Relaxed structures from a DFT study of La on Hf's site next to a vacancy of O in HfSiO4 (I41/amd)

They can include metastable forms and reference structures, such as a clean host or a free molecule. Learned potentials proposed many of the starting structures, and made any amorphous part.

A periodic cell (Hf29LaO119Si30, charge -2, net moment 1 μB), relaxed in DD-r2SCAN (26.9% exact exchange):
179
Lattice="9.8282 3.2761 8.9057 3.2761 -9.8282 -8.9057 -3.2761 9.8282 -8.9057" pbc="T T T"
O -0.008 1.139 -15.932
O 1.198 -3.28 -14.426
O 1.195 -0.009 -13.774
Hf 3.266 -0.006 -13.358
Si 0.002 3.26 -13.333
O 3.276 -2.065 -13.009
O 3.302 2.068 -12.93
O 0.006 2.061 -12.253
O 0.005 4.479 -12.277
Si 3.276 -3.276 -11.934
Si 3.285 3.28 -11.872
O 2.066 -0.001 -11.466
O 4.477 -0.007 -11.464
O -2.07 6.556 -11.435
O 1.972 -3.228 -11.006
O 4.58 -3.228 -11.005
O 2.074 3.295 -10.811
O 4.492 3.299 -10.807
Si 3.272 0.011 -10.382
Hf 0.017 3.273 -10.384
Hf 6.551 3.284 -10.39
Si 3.28 -6.354 -10.321
O 6.581 -1.191 -9.995
O 0.006 1.208 -9.959
O 6.539 1.216 -9.973
O 0.004 5.347 -9.965
O 3.276 1.26 -9.363
O 3.275 -7.725 -9.341
O 3.27 -1.138 -9.284
O 3.291 5.348 -9.313
Hf 3.266 -9.77 -8.925
La 3.275 -3.623 -8.941
Si 6.55 0.002 -8.912
Hf 3.285 3.272 -8.901
Si 0.002 6.557 -8.903
O 5.527 -3.239 -8.532
O 1.221 3.275 -8.49
O 5.349 3.279 -8.487
O 7.755 3.278 -8.492
O 5.356 -6.528 -7.811
O 1.192 -0.008 -7.83
O 5.355 0.002 -7.833
O 7.76 -0.004 -7.85
O -1.208 6.555 -7.843
O 1.212 6.555 -7.842
Hf 3.277 -6.611 -7.359
Si 6.653 -3.266 -7.412
Hf 3.273 -0.064 -7.441
Si 0.018 3.271 -7.417
Si 6.554 3.279 -7.42
Hf 3.281 6.55 -7.42
O 9.817 2.028 -6.988
O 3.281 2.051 -7.02
O 3.286 4.475 -7.004
O 3.28 -2.036 -6.853
O 3.28 -4.601 -6.75
O 0.001 2.06 -6.361
O 6.564 2.071 -6.356
O 0.01 4.486 -6.375
O 6.544 4.487 -6.354
O -0.014 8.625 -6.375
O 6.578 -4.473 -6.34
O 6.597 -2.065 -6.336
Hf 6.547 -6.543 -5.93
Si 3.281 -3.28 -5.863
Hf 0.002 0 -5.934
Hf 6.546 0 -5.941
Si 9.816 3.238 -5.935
Si 3.282 3.253 -5.95
Hf -0.002 6.546 -5.948
Hf 6.559 6.559 -5.935
O 4.512 -6.62 -5.453
O 2.058 0.017 -5.506
O 4.495 0.019 -5.503
O 8.61 -0.017 -5.539
O 2.079 6.547 -5.525
O 8.595 6.485 -5.451
O 4.49 6.551 -5.544
O 8.636 -3.289 -4.88
O 2.072 3.267 -4.89
O 4.487 3.253 -4.881
O 8.609 3.284 -4.868
O 2.055 9.828 -4.863
O 2.061 -3.261 -4.8
O 4.498 -3.258 -4.798
Si 3.275 0.002 -4.454
Si 9.81 -0.006 -4.462
Si 3.292 6.55 -4.463
Hf 6.568 -3.271 -4.437
Hf 0.007 3.263 -4.415
Hf 6.539 3.279 -4.448
O -0.014 1.183 -4.064
O 0.002 5.342 -4.097
O 6.56 -5.341 -4.033
O 6.55 -1.204 -4.029
O 6.555 1.211 -4.036
O 6.528 5.343 -4.029
O 6.55 7.762 -4.031
O 9.823 -5.349 -3.386
O 3.271 -1.199 -3.375
O 9.778 -1.217 -3.405
O 3.279 1.206 -3.379
O 9.755 1.218 -3.418
O 3.329 5.337 -3.41
O 3.343 7.774 -3.418
Hf 9.877 -3.276 -2.973
Si 6.543 0.005 -2.969
Hf 3.234 3.276 -2.976
Hf 9.822 3.27 -2.966
Si 6.557 6.553 -2.968
Hf 3.268 9.827 -2.975
Hf 3.28 -3.272 -2.948
O 11.902 -3.343 -2.585
O 1.208 3.206 -2.591
O 5.333 3.271 -2.552
O 7.748 3.286 -2.553
O 5.343 9.841 -2.555
O 5.354 -3.278 -2.526
O 7.772 -3.277 -2.548
O 1.2 0.005 -1.911
O 5.327 0.004 -1.909
O 7.739 0.003 -1.894
O 5.362 6.558 -1.893
O 7.775 6.552 -1.911
Si 6.57 -3.276 -1.477
Hf 3.257 0.013 -1.491
Hf 9.813 0.011 -1.503
Si 6.539 3.278 -1.487
Hf 3.29 6.567 -1.501
Si 6.544 9.845 -1.477
O 9.835 -4.483 -1.056
O 3.276 -2.061 -1.061
O 9.846 -2.067 -1.075
O 3.269 2.073 -1.055
O 9.79 2.08 -1.087
O 3.261 4.488 -1.077
O 6.549 -2.067 -0.412
O 6.533 2.072 -0.419
O 6.561 4.484 -0.42
O 6.556 8.629 -0.418
O 6.54 11.053 -0.416
Si 9.84 -3.267 0.001
Hf 6.507 0.001 -0.005
Si 3.265 3.289 0.002
Si 9.821 3.268 0.002
Hf 6.594 6.555 -0.006
O 2.051 0.008 0.409
O 4.454 0.01 0.409
O 10.851 0.031 0.373
O 8.647 6.547 0.409
O 8.493 0.001 0.465
O 4.607 6.548 0.462
O 8.619 -3.261 1.055
O 11.024 -3.256 1.096
O 4.485 3.294 1.06
O 8.61 3.262 1.065
Si 3.252 0.01 1.48
Si 9.725 0.009 1.493
Hf 6.547 3.277 1.483
Hf 6.548 9.826 1.478
O 6.508 -1.211 1.911
O 6.5 1.214 1.908
O 6.596 5.336 1.905
O 6.593 7.758 1.902
O 9.797 -1.198 2.566
O 3.266 1.213 2.551
O 9.787 1.208 2.571
Si 6.53 0.002 2.968
Si 6.572 6.549 2.965
O 5.341 3.283 3.383
O 7.753 3.264 3.384
O 7.745 0.015 4.027
O 7.774 6.553 4.03
Hf 9.825 0.005 4.464
Si 6.548 3.275 4.451
O 9.823 2.062 4.881
O 6.543 2.068 5.519
Si 9.819 3.282 5.933
O 8.61 3.277 6.996

A periodic cell (Hf29LaO119Si30, charge +1), relaxed in r2SCAN:
179
Lattice="9.8719 3.2906 8.956 3.2906 -9.8719 -8.956 -3.2906 9.8719 -8.956" pbc="T T T"
O -0.007 1.152 -15.991
O 1.21 -3.296 -14.519
O 1.212 -0.013 -13.845
Hf 3.291 0.031 -13.431
Si 0.004 3.261 -13.391
O 3.291 -2.029 -13.082
O 3.31 2.1 -13.005
O -0.003 4.495 -12.351
O 0.013 2.056 -12.321
Si 3.291 -3.252 -12.028
Si 3.293 3.314 -11.93
O 2.076 0.025 -11.528
O 4.502 0.025 -11.53
O -2.086 6.617 -11.524
O 2.003 -3.311 -11.065
O 4.579 -3.304 -11.064
O 2.078 3.322 -10.86
O 4.513 3.332 -10.866
Si 3.29 0.066 -10.448
Hf 0.016 3.275 -10.434
Hf 6.561 3.281 -10.431
O 6.599 -1.205 -10.053
O 0.002 1.198 -10.033
O 6.555 1.216 -10.022
O -0.009 5.355 -10.024
O 3.286 -7.81 -9.444
O 3.296 1.29 -9.389
O 3.301 5.382 -9.362
O 3.291 -1.101 -9.341
La 3.292 -3.394 -9.01
Si 6.575 -0.008 -8.957
Si 0.005 6.579 -8.963
Hf 9.859 3.196 -8.905
Hf 3.296 3.312 -8.942
O 5.55 -3.289 -8.594
O 1.227 3.242 -8.519
O 5.369 3.304 -8.533
O 7.797 3.289 -8.51
O 5.259 -6.483 -7.952
O 1.196 -0.027 -7.899
O 5.368 -0.007 -7.868
O 7.792 -0.017 -7.886
O -1.209 6.593 -7.886
O 1.222 6.589 -7.889
Si 6.686 -3.286 -7.462
Hf 3.299 -0.009 -7.462
Si 6.575 3.292 -7.45
Hf 3.308 6.593 -7.47
Si 0.016 3.231 -7.449
Hf 3.291 -6.708 -7.317
O 9.865 2.034 -7.028
O 3.289 2.076 -7.046
O 3.295 4.513 -7.038
O 3.281 -4.639 -6.918
O 3.265 -2.056 -6.921
O 6.606 -4.502 -6.384
O 6.609 -2.08 -6.377
O 6.571 2.078 -6.38
O 0.005 4.498 -6.432
O 6.593 4.515 -6.387
O 0.003 8.696 -6.404
O 0.001 2.052 -6.3
Hf 6.565 -0.002 -5.97
Si 3.292 3.288 -5.973
Hf 0.003 6.639 -6.024
Hf 6.568 6.575 -5.956
Hf 6.603 -6.553 -5.942
Si 3.279 -3.332 -5.937
Si 9.865 3.233 -5.942
O 8.645 -0.019 -5.578
O 2.084 6.591 -5.569
O 4.514 6.595 -5.577
O 4.511 -6.663 -5.517
O 4.475 0.028 -5.542
O 2.012 0.067 -5.533
O 8.657 6.49 -5.513
O 2.055 -3.319 -4.866
O 4.501 -3.324 -4.865
O 8.67 -3.318 -4.901
O 2.067 3.299 -4.9
O 4.501 3.278 -4.894
O 8.647 3.282 -4.887
O 2.07 9.887 -4.888
Hf 0.005 3.459 -4.559
Hf 6.578 -3.281 -4.48
Si 3.25 0.014 -4.477
Si 9.855 -0.009 -4.498
Hf 6.574 3.285 -4.472
Si 3.301 6.595 -4.494
O 0.004 5.428 -4.181
O 6.576 -5.356 -4.065
O 6.562 -1.215 -4.065
O 6.571 1.213 -4.068
O 6.567 5.369 -4.062
O 6.596 7.801 -4.056
O 9.927 -5.364 -3.388
O 3.264 -1.213 -3.413
O 9.811 -1.229 -3.433
O 3.225 1.22 -3.381
O 9.821 1.213 -3.436
O -0.007 1.503 -3.353
O 3.349 5.37 -3.436
O 3.342 7.818 -3.432
Hf 3.294 -3.29 -2.981
Hf 9.856 -3.28 -2.987
Si 6.559 0.001 -2.993
Hf 3.302 3.315 -2.988
Hf 9.87 3.271 -2.983
Si 6.598 6.578 -2.983
Hf 3.28 9.88 -2.988
O 5.363 -3.287 -2.559
O 7.789 -3.302 -2.575
O 5.363 3.274 -2.576
O 7.788 3.29 -2.566
O 5.376 9.906 -2.578
O 11.92 -3.104 -2.516
O 1.236 3.471 -2.524
Si -0.005 2.604 -1.99
O 5.338 0.001 -1.926
O 7.764 0.005 -1.913
O 5.391 6.586 -1.908
O 7.819 6.565 -1.916
O 1.211 -0.162 -1.834
Si 6.581 -3.284 -1.492
Hf 3.287 -0.001 -1.486
Hf 9.83 -0.016 -1.532
Si 6.571 3.282 -1.496
Hf 3.329 6.594 -1.52
Si 6.58 9.854 -1.486
O 9.931 -4.51 -1.072
O 3.303 -2.077 -1.078
O 9.813 -2.08 -1.094
O 3.23 2.086 -1.071
O 9.855 2.056 -1.108
O 3.342 4.519 -1.093
O 6.582 -2.071 -0.416
O 6.542 2.075 -0.416
O 6.571 4.491 -0.415
O 6.603 8.629 -0.429
O 6.569 11.036 -0.374
Si 9.914 -3.283 -0.012
Hf 6.533 0.002 -0.008
Si 3.243 3.316 -0.011
Si 9.862 3.261 -0.035
Hf 6.625 6.561 -0.005
O 2.05 0.022 0.439
O 4.473 0.033 0.408
O 8.528 -0.001 0.449
O 10.901 -0.046 0.355
O 8.683 6.51 0.43
O 4.632 6.588 0.457
O 11.183 -3.211 1.013
O 8.645 3.25 1.046
O 8.714 -3.306 1.082
O 4.442 3.291 1.091
Si 3.273 0.043 1.494
Si 9.763 -0.045 1.481
Hf 6.546 3.288 1.479
Hf 6.574 9.822 1.498
O 6.545 -1.208 1.916
O 6.541 1.235 1.923
O 6.618 5.34 1.919
O 6.635 7.773 1.918
O 9.836 -1.233 2.584
O 9.846 1.174 2.559
O 3.264 1.258 2.567
Hf 9.864 3.207 2.859
Si 6.566 0.01 2.986
Si 6.6 6.557 2.988
O 5.386 3.31 3.409
O 7.834 3.326 3.41
O 7.796 0.025 4.05
O 7.816 6.573 4.069
Hf 9.865 -0.01 4.487
Si 6.61 3.301 4.481
O 9.865 2.225 4.824
O 6.586 2.084 5.552
Si 9.863 3.21 6.078
O 8.641 3.132 7.122

A periodic cell (Hf29LaO119Si30, charge -1), relaxed in r2SCAN:
179
Lattice="9.8719 3.2906 8.956 3.2906 -9.8719 -8.956 -3.2906 9.8719 -8.956" pbc="T T T"
O -0.008 1.175 -15.991
O 1.207 -3.287 -14.511
O 1.205 -0.018 -13.847
Hf 3.282 0.006 -13.437
Si 0.002 3.264 -13.421
O 3.291 -2.06 -13.077
O 3.306 2.085 -13.009
O 0.004 4.49 -12.359
O 0.007 2.061 -12.334
Si 3.29 -3.286 -12.019
Si 3.298 3.305 -11.94
O 2.074 0.022 -11.532
O 4.5 0.018 -11.53
O -2.076 6.579 -11.515
O 1.996 -3.298 -11.056
O 4.584 -3.3 -11.056
O 2.08 3.32 -10.871
O 4.515 3.327 -10.871
Si 3.287 0.069 -10.448
Hf 0.019 3.283 -10.444
Hf 6.579 3.296 -10.446
Si 3.293 -6.455 -10.332
O 6.596 -1.204 -10.05
O 0.007 1.212 -10.019
O 6.571 1.221 -10.028
O 0.003 5.365 -10.033
O 3.288 -7.809 -9.361
O 3.293 1.305 -9.404
O 3.303 5.383 -9.365
O 3.284 -1.085 -9.336
La 3.29 -3.418 -8.992
Si 6.577 -0.001 -8.96
Si 0.001 6.582 -8.96
Hf 3.298 3.314 -8.946
O 5.562 -3.278 -8.587
O 1.231 3.292 -8.536
O 5.369 3.3 -8.535
O 7.794 3.29 -8.535
O 5.354 -6.548 -7.881
O 1.204 -0.004 -7.869
O 5.372 0.003 -7.872
O 7.797 -0.009 -7.891
O -1.215 6.583 -7.887
O 1.217 6.582 -7.888
Si 6.697 -3.285 -7.457
Hf 3.287 -0.021 -7.459
Si 0.021 3.283 -7.455
Si 6.581 3.294 -7.46
Hf 3.294 6.589 -7.462
Hf 3.292 -6.664 -7.428
O 3.288 2.073 -7.047
O 9.86 2.052 -7.042
O 3.293 4.509 -7.034
O 3.292 -4.629 -6.898
O 3.293 -2.051 -6.903
O 6.617 -4.5 -6.381
O 6.624 -2.075 -6.375
O 0.005 2.07 -6.382
O 6.586 2.078 -6.388
O 0.009 4.506 -6.403
O 6.579 4.511 -6.389
O -0.011 8.664 -6.406
Hf 6.583 -6.57 -5.963
Hf -0.001 0.001 -5.964
Hf 6.575 0.001 -5.974
Si 3.289 3.283 -5.968
Si 9.86 3.253 -5.959
Hf -0.001 6.578 -5.992
Hf 6.582 6.586 -5.967
Si 3.294 -3.328 -5.925
O 8.649 -0.007 -5.572
O 2.082 6.58 -5.557
O 4.511 6.587 -5.572
O 4.516 -6.652 -5.529
O 2.065 0.021 -5.539
O 4.51 0.025 -5.537
O 8.649 6.51 -5.526
O 2.069 -3.32 -4.857
O 4.517 -3.317 -4.855
O 8.675 -3.306 -4.902
O 2.075 3.288 -4.889
O 4.505 3.275 -4.898
O 8.645 3.286 -4.89
O 2.062 9.875 -4.887
Hf 6.597 -3.286 -4.472
Si 3.286 0.002 -4.475
Si 9.856 -0.005 -4.487
Hf 6.569 3.29 -4.473
Si 3.303 6.581 -4.486
Hf 0.006 3.289 -4.434
O 6.58 -5.361 -4.067
O 6.572 -1.212 -4.06
O -0.013 1.206 -4.059
O 6.58 1.217 -4.063
O 0 5.368 -4.129
O 6.57 5.363 -4.059
O 6.591 7.793 -4.063
O 9.882 -5.367 -3.398
O 3.283 -1.219 -3.404
O 9.817 -1.225 -3.423
O 3.278 1.212 -3.39
O 9.816 1.219 -3.424
O 3.346 5.359 -3.425
O 3.339 7.807 -3.426
Hf 3.294 -3.298 -2.979
Hf 9.905 -3.288 -2.981
Si 6.565 0.003 -2.989
Hf 3.263 3.294 -2.981
Hf 9.865 3.281 -2.978
Si 6.594 6.579 -2.987
Hf 3.284 9.873 -2.99
O 5.372 -3.287 -2.555
O 7.803 -3.292 -2.57
O 1.206 3.289 -2.551
O 5.358 3.284 -2.569
O 7.786 3.297 -2.566
O 5.366 9.872 -2.572
O 11.96 -3.288 -2.547
O 1.205 -0.01 -1.909
O 5.343 0.003 -1.922
O 7.77 0.005 -1.908
O 5.389 6.586 -1.907
O 7.817 6.575 -1.92
Si 6.592 -3.281 -1.492
Hf 3.27 0.005 -1.497
Hf 9.839 0.002 -1.512
Si 6.57 3.292 -1.493
Hf 3.321 6.589 -1.513
Si 6.579 9.869 -1.492
O 9.885 -4.505 -1.065
O 3.287 -2.073 -1.075
O 9.857 -2.075 -1.085
O 3.277 2.078 -1.063
O 9.849 2.08 -1.089
O 3.306 4.508 -1.085
O 6.576 -2.068 -0.417
O 6.557 2.08 -0.416
O 6.588 4.504 -0.416
O 6.594 8.654 -0.418
O 6.572 11.082 -0.417
Hf 13.15 -6.582 -0.008
Si 9.88 -3.282 -0.001
Hf 6.528 0.005 -0.006
Si 3.283 3.302 0
Si 9.868 3.282 0.005
Hf 6.634 6.578 -0.004
O 2.051 0.005 0.417
O 4.47 0.011 0.408
O 10.891 0.005 0.37
O 8.689 6.57 0.412
O 8.522 0.008 0.459
O 4.64 6.583 0.459
O 8.665 -3.284 1.073
O 11.097 -3.259 1.077
O 4.496 3.301 1.08
O 8.649 3.275 1.075
Si 3.265 0.01 1.49
Si 9.756 0.005 1.5
Hf 6.578 3.291 1.495
Hf 6.579 9.859 1.49
O 6.534 -1.215 1.919
O 6.527 1.224 1.92
O 6.635 5.356 1.922
O 6.634 7.793 1.921
O 9.83 -1.211 2.577
O 3.274 1.225 2.566
O 9.835 1.213 2.583
Si 6.557 0.004 2.986
Si 6.61 6.575 2.991
O 5.365 3.302 3.407
O 7.793 3.279 3.405
O 7.781 0.012 4.054
O 7.814 6.58 4.079
Hf 9.866 0.001 4.482
Si 6.581 3.292 4.481
O 9.871 2.072 4.902
O 6.575 2.078 5.556
Si 9.863 3.289 5.974
O 8.649 3.277 7.048

A periodic cell (Hf29LaO119Si30, charge -2, net moment 1 μB), relaxed in r2SCAN:
179
Lattice="9.8719 3.2906 8.956 3.2906 -9.8719 -8.956 -3.2906 9.8719 -8.956" pbc="T T T"
O -0.007 1.149 -16.022
O 1.206 -3.293 -14.51
O 1.203 -0.009 -13.85
Hf 3.28 -0.007 -13.433
Si 0.002 3.272 -13.41
O 3.291 -2.073 -13.082
O 3.315 2.074 -13.004
O 0.006 2.067 -12.321
O 0.004 4.499 -12.347
Si 3.291 -3.294 -12
Si 3.299 3.295 -11.939
O 2.073 -0.002 -11.533
O 4.499 -0.008 -11.53
O -2.077 6.584 -11.503
O 1.977 -3.242 -11.066
O 4.604 -3.242 -11.065
O 2.081 3.31 -10.871
O 4.514 3.314 -10.866
Si 3.294 -6.374 -10.369
Si 3.286 0.014 -10.441
Hf 0.017 3.287 -10.443
Hf 6.58 3.299 -10.448
O 6.611 -1.198 -10.054
O 0.007 1.215 -10.017
O 6.568 1.224 -10.031
O 0.004 5.368 -10.024
O 3.29 -7.765 -9.391
O 3.29 1.271 -9.414
O 3.305 5.37 -9.364
O 3.284 -1.142 -9.334
Hf 3.28 -9.814 -8.974
La 3.29 -3.626 -8.993
Si 6.58 0.002 -8.963
Hf 3.299 3.287 -8.951
Si 0.002 6.586 -8.954
O 5.552 -3.25 -8.583
O 1.229 3.29 -8.54
O 5.371 3.294 -8.536
O 7.792 3.293 -8.541
O 5.374 -6.557 -7.856
O 1.199 -0.008 -7.872
O 5.376 0.002 -7.875
O 7.797 -0.005 -7.892
O -1.215 6.585 -7.885
O 1.219 6.583 -7.885
Si 6.685 -3.281 -7.454
Hf 3.287 -0.064 -7.481
Si 0.018 3.285 -7.459
Si 6.583 3.294 -7.462
Hf 3.296 6.579 -7.463
Hf 3.291 -6.643 -7.404
O 3.295 2.057 -7.061
O 9.86 2.036 -7.029
O 3.299 4.497 -7.044
O 3.295 -2.046 -6.896
O 3.294 -4.628 -6.798
O 6.606 -4.495 -6.375
O 6.626 -2.073 -6.37
O 0.001 2.067 -6.394
O 6.593 2.078 -6.39
O 0.01 4.508 -6.409
O 6.573 4.509 -6.389
O -0.014 8.662 -6.408
Hf 6.575 -6.573 -5.964
Hf 0.002 0 -5.966
Hf 6.575 0 -5.974
Si 3.295 3.267 -5.983
Si 9.859 3.253 -5.968
Hf -0.002 6.574 -5.981
Hf 6.588 6.588 -5.969
Si 3.296 -3.3 -5.901
O 8.647 -0.017 -5.573
O 2.086 6.576 -5.558
O 4.512 6.58 -5.578
O 4.532 -6.651 -5.49
O 2.065 0.016 -5.538
O 4.517 0.019 -5.536
O 8.632 6.512 -5.488
O 8.672 -3.303 -4.907
O 2.078 3.281 -4.914
O 4.509 3.267 -4.907
O 8.645 3.3 -4.894
O 2.062 9.871 -4.889
O 2.069 -3.28 -4.83
O 4.52 -3.277 -4.827
Hf 6.597 -3.286 -4.463
Si 3.29 0.001 -4.479
Si 9.854 -0.005 -4.488
Hf 6.567 3.293 -4.473
Si 3.307 6.58 -4.488
Hf 0.007 3.279 -4.437
O 6.588 -5.364 -4.058
O 6.579 -1.212 -4.054
O -0.014 1.192 -4.086
O 6.585 1.218 -4.061
O 0.002 5.364 -4.122
O 6.557 5.364 -4.055
O 6.579 7.798 -4.056
O 9.867 -5.371 -3.403
O 3.285 -1.209 -3.394
O 9.822 -1.224 -3.423
O 3.293 1.212 -3.396
O 9.798 1.227 -3.436
O 3.343 5.358 -3.428
O 3.359 7.811 -3.437
Hf 3.294 -3.288 -2.967
Hf 9.922 -3.29 -2.989
Si 6.572 0.005 -2.986
Hf 3.247 3.291 -2.992
Hf 9.865 3.284 -2.983
Si 6.586 6.582 -2.985
Hf 3.283 9.871 -2.992
O 11.953 -3.352 -2.595
O 7.808 -3.292 -2.565
O 1.215 3.226 -2.601
O 5.355 3.284 -2.568
O 7.784 3.302 -2.569
O 5.365 9.885 -2.572
O 5.375 -3.292 -2.544
O 1.208 0.004 -1.919
O 5.349 0.004 -1.919
O 7.775 0.004 -1.903
O 5.384 6.587 -1.902
O 7.812 6.58 -1.921
Si 6.599 -3.291 -1.486
Hf 3.272 0.013 -1.499
Hf 9.857 0.011 -1.512
Si 6.568 3.293 -1.496
Hf 3.304 6.596 -1.51
Si 6.574 9.889 -1.486
O 9.879 -4.505 -1.063
O 3.29 -2.069 -1.07
O 9.889 -2.073 -1.083
O 3.283 2.079 -1.063
O 9.833 2.087 -1.095
O 3.276 4.51 -1.085
O 6.577 -2.074 -0.413
O 6.561 2.079 -0.419
O 6.59 4.506 -0.42
O 6.586 8.665 -0.419
O 6.569 11.103 -0.417
Si 9.884 -3.282 0.001
Hf 6.535 0.002 -0.005
Si 3.279 3.303 0.002
Si 9.865 3.283 0.003
Hf 6.624 6.584 -0.007
O 2.057 0.007 0.411
O 4.476 0.01 0.41
O 10.899 0.035 0.373
O 8.684 6.575 0.41
O 8.526 0.001 0.467
O 4.633 6.576 0.465
O 8.657 -3.275 1.063
O 11.078 -3.27 1.101
O 4.505 3.309 1.068
O 8.646 3.275 1.073
Si 3.266 0.009 1.489
Si 9.767 0.009 1.501
Hf 6.576 3.291 1.491
Hf 6.578 9.87 1.486
O 6.535 -1.219 1.92
O 6.527 1.221 1.917
O 6.628 5.357 1.915
O 6.625 7.795 1.912
O 9.842 -1.206 2.581
O 3.281 1.221 2.568
O 9.832 1.215 2.588
Si 6.558 0.002 2.985
Si 6.603 6.578 2.982
O 5.362 3.298 3.401
O 7.79 3.278 3.402
O 7.782 0.016 4.051
O 7.811 6.582 4.057
Hf 9.869 0.005 4.489
Si 6.577 3.289 4.477
O 9.867 2.07 4.907
O 6.572 2.075 5.552
Si 9.863 3.296 5.968
O 8.646 3.291 7.038
